Calculated properties

[r²SCAN] orthorhombic ZrIr (Cmcm), (001) facet, 4.3 Å film: mean nearest-neighbour (NN) spacing = 2.607 Å, distance between the top and bottom atomic planes of the slab = 2.426 Å, shortest interatomic distance = 2.550 Å
[HISS] TlCoBiCl6 (P312), Br substituting for Cl, 1 in 18: calculated largest eigenvalue gap in the neighborhood of the Fermi level = 4.696 eV, calculated energy of the lowest unoccupied state relative to the highest occupied state = 4.696 eV, total spin moment ms of the cell = 9 μ_B, maximum site-projected spin moment = 2.770 μ_B
[PBEsol] Mg3La4Co2 (P2/m), (110) surface, 13.2 Å film: workfunction = 2.91 eV
[rVV10] triclinic Hf2Zr3Se7Te3 (P1), Sb(Se) defect (site 4 of 7), 1 in 14: density of states N(E) averaged over approximately EF ± 0.4 eV = 0.270 states/eV per atom
[PBEsol] cubic TaMn2Si (Fm-3m), V(Ta)^{×} defect, 32-atom cell, from the pure elements: E_f = 2.70 eV
[HSE06] hexagonal Zr5AgSn3 (P63/mcm), Ga(Sn) defect, 16.7% Ga: density of states N(E) averaged over approximately EF ± 0.4 eV = 0.505 states/eV per atom
[r2SCAN+rVV10] monoclinic As2O3 (C2), isolated sheet, 3 layers: valence band maximum below the vacuum level = 6.13 eV
[SOGGA] tetragonal DyRuAsO (P4/nmm), (100) facet, 4.0 Å film: net magnetic moment μ = 1.25 μB per atom
[PBEsol] orthorhombic YFe6Ga6 (Immm), Y(Fe)^{×} defect (site 2 of 2), 26-atom cell: average nearest-neighbor outward relaxation at the defect site = 0.169 Å, largest displacement of a host atom = 0.264 Å
[LDA] Mg3MnN3 (Cmcm), P substituting for N (6-fold site), 1 in 12: total spin moment ms of the cell = 0.026 μ_B, maximum site-projected spin moment = 1.711 μ_B
[PBEsol+DMFT] tetragonal HfNi4P2 (P42/mnm), (001) facet, 3.5 Å film: largest paramagnetic-state d-shell local moment at long times = 0.131 μ_B, largest instantaneous d-electron local moment = 0.997 μ_B, quasiparticle mass renormalization = 1.500
[r²SCAN] monoclinic HfZrTiPtAu2Al3 (Pm): crystal density = 10.41 g/cm³, mean nearest-neighbour (NN) spacing = 2.627 Å, unit-cell parameter a = 6.650 Å, lattice parameter b = 4.059 Å, unit-cell edge length c = 6.689 Å, lattice angle β of the conventional cell = 119.3 deg
[PBEsol] orthorhombic Gd3SnO (C222), In(Sn) defect, 1 in 6: unit-cell parameter a = 6.748 Å, lattice parameter b = 6.747 Å, unit-cell edge length c = 4.746 Å, ⟨dNN⟩ (dopant site, 12-fold coordination) = 3.376 Å, ΔV_atom/V_atom = 0.127 %
[PBEsol] tetragonal FeRh2Sn (I4/mmm), (100) facet, 8.2 Å film: surface energy σ = 1.97 J/m²
[PBEsol] hexagonal LaRuIn (P-62m), (10-10) facet, 12.9 Å film: density of states N(E) averaged over approximately EF ± 0.2 eV = 0.639 states/eV per atom
[r2SCAN-L] rhombohedral Ta2W4Mo (R-3m), Re(W) defect (next to 3 Mo, 4 Ta and 7 W), 1 in 16: density of states N(E) averaged over approximately EF ± 0.4 eV = 0.399 states/eV per atom
[HSE06] tetragonal Ta3NbMo4 (P4/mmm), Ti(Nb) defect, 1 in 4: density of states N(E) averaged over approximately EF ± 0.4 eV = 0.683 states/eV per atom
[BLYP] monoclinic LaIrO4 (P21/c), (001) facet, 3.7 Å film: calculated minimum direct band gap = 0.734 eV
[HSE06] orthorhombic La4RuCu3 (Pmm2): calculated bandgap energy = 0.00 eV
[r²SCAN] orthorhombic NbMo2Pt (Ama2), (110) facet, 8.2 Å film: calculated bandgap energy = 0.00 eV
[r2SCAN+SOC] orthorhombic Zr6IrCu5 (Cmmm), (010) facet, 20.4 Å film: workfunction = 3.73 eV
[AM05] tetragonal TiNi2Si3 (I4/mmm), (101) facet, 7.3 Å film: workfunction = 4.37 eV
[HSE06] Cu2InGaO4 (Imm2), P substituting for O (site 4 of 4), 1 in 16 (remark: doubtful): calculated largest eigenvalue gap in the neighborhood of the Fermi level = 0.642 eV, total spin moment ms of the cell = 1 μ_B, maximum site-projected spin moment = 0.246 μ_B
[PBEsol] Rh8In (I4/mmm): ΔHf = -0.02 eV atom⁻¹